formula & space group & functional & result \\
\hline
Al2MoO6 & P42/mnm & r2SCAN & density 4.73 g/cm^3; decomposition energy (negative if stable) 60 meV atom⁻¹; E$_{coh}$ per atom 6.03 eV/atom \\
Cl2 Cr4 Cu2 Se5 Te1 & P2$_{1}$ & r2SCAN & density 5.27 g/cm^3; decomposition energy (negative if stable) 35 meV atom⁻¹; E$_{coh}$ per atom 3.58 eV/atom \\
CoB2O4 & Pc & r2SCAN & density 4.08 g/cm^3; E$_{coh}$ per atom 6.21 eV/atom \\
As4 Hf1 Ta4 & I4/m & r2SCAN & density 11.69 g/cm^3; decomposition energy (negative if stable) 138 meV atom⁻¹; E$_{coh}$ per atom 6.09 eV/atom; Fermi-level density of states 0.41 per eV per atom \\